First-principles data

## monoclinic HfO₂, Li interstitial defect (Liᵢ), charge 0, spin 1/2, about C1 symmetry, nucleus: Hf with 7 O at 2.03 to 2.25 Å, 3.65 Å from the atom with the most spin
r2SCAN on HSE06 geometries results
remark: hardly checked against measurements for such a metal; this charge is never the stable one; the orbital term is left out, and may be large; the isotropic part lacks core polarization
isotropic hyperfine coupling constant of ¹⁷⁷Hf: 7.46 MHz
¹⁷⁷Hf anisotropic hyperfine parameter b (A∥ = a + 2b): -0.33 MHz